{"formula": "In-Zn-O in the amorphous phase (In:Zn at. ratio 1:3)", "case": "Zn atom (bonded to 4 O; 3.06 Å from the defect) at interstitial H (charge -1; as H on metal; nearest metals Zn at 1.6 Å, Zn at 1.7 Å, In at 2.7 Å, Zn at 2.7 Å and In at 2.8 Å)", "xc": "LAK on r2SCAN geometries", "remark": "such values missed their lab check; a learned potential made the glass; usually not the lowest form at this charge", "⁶⁷Zn quadrupolar coupling constant C_Q [MHz]": 13.5}